Simulation summary

tetragonal TaBa2S2Se2(100) slab in No. 139, 11.9 Å film by rev-vdW-DF2 (remark: doubtful: it includes the strain energy of another functional's geometry) -> surface formation energy 0.69 J/m^2
tetragonal Pd4SrSi2(001) slab in No. 136, 5.6 Å film by DFT-LDA (remark: doubtful: it includes the strain energy of another functional's geometry) -> surface formation energy 1.67 J/m^2
tetragonal InRh2U2(100) slab in No. 127, 3.8 Å film by MACE-MPA-0 (machine-learned potential) -> surface formation energy 1.48 J/m^2
orthorhombic Sn2InPd3(100) slab in No. 63, 12.2 Å film by GGA-PBEsol -> surface formation energy 1.19 J/m^2
rhombohedral CuNiCa2(11-20) slab in No. 160, 6.1 Å film by MACE-MPA-0 (machine-learned potential) -> surface formation energy 0.70 J/m^2
V4W in R-3m, (0001) surface, 13.0 Å film by DFT-LDA (remark: doubtful: it includes the strain energy of another functional's geometry) -> surface formation energy 3.22 J/m^2
trigonal Co2Fe7(10-10) slab in No. 164, 10.3 Å film by HSE06 hybrid DFT (remark: doubtful: it includes the strain energy of another functional's geometry) -> surface formation energy 2.41 J/m^2
WTiO4 in Pmc21, (110) surface, 7.2 Å film by GGA-PBEsol -> surface formation energy 0.66 J/m^2
FrVTe2 in C2/c, (100) surface, 11.3 Å film by r2SCAN meta-GGA -> surface formation energy 0.17 J/m^2
RaAgPoF in P4/nmm, (101) surface, 8.4 Å film by PET-MAD-S 1.6 (machine-learned potential) -> surface formation energy 0.50 J/m^2
orthorhombic Al2InP2Sb(100) slab in No. 44, 12.3 Å film by GGA-PBEsol -> surface formation energy 0.63 J/m^2
hexagonal Sn3TiSr(11-20) slab in No. 194, 13.8 Å film by HISS (remark: doubtful: it includes the strain energy of another functional's geometry) -> surface formation energy 1.07 J/m^2